Simulation summary

Formula, Space group, Method, Mean Bader charge on gallium atoms [e], Mean Bader charge on astatine atoms [e], Mean Bader charge on chlorine atoms [e]
GaAtCl, C2/m, r²SCAN+rVV10, 0.82, -0.22, -0.61